Simulation summary

Within PBE, LuYCo10 (P6/mmm) is found to have a volume of 13.7 Å^3/atom. Within r2SCAN+rVV10, MnNi4Ge (C2/m) is found to have a volume of 11.2 Å^3/atom.